Simulation summary

| Crystal | Symmetry | Case | Theory | Remark | Largest spin moment on one atom [μB] | expt. |
|---|---|---|---|---|---|---|
| ZnCu$_2$O$_4$ | No. 227 | - | DFT (r2SCAN) | - | 0.952 | - |
| MnCu$_2$SiS$_4$ | No. 121 | (100) surface, 7.9-Å-thick slab | hybrid DFT (HSE06) | - | 4.332 | - |
| rhombohedral FeBiO$_3$ | No. 161 | - | rMS-RPBEl | - | 3.898 | ordered moment 3.7 μB (perovskite, for Fe, neutron diffraction) |
| Co$_2$RhRb$_2$S$_4$ | No. 69 | (110) surface, 4.9-Å-thick slab | HISS | - | 2.030 | - |
| AlYO$_3$ perovskite | - | substitutional W on the Al site (W$_\text{Al}$), 1 of 8 replaced | HISS | doubtful: differences from other cells or methods may come from unequal k-meshes, smearings or other settings | 1.609 | - |
| CrTl$_2$AgCl$_6$ | No. 12 | (010) surface, 13.8-Å-thick slab | DFT (PBEsol) | - | 2.720 | - |
| H$_2$CuSe$_2$O$_6$ | No. 14 | - | rMS-RPBEl | not the ground state | 0.676 | - |
| ferberite (FeWO4) | P2/c | (001) surface, 4.9 Å film | BEEF-vdW | - | 3.505 | - |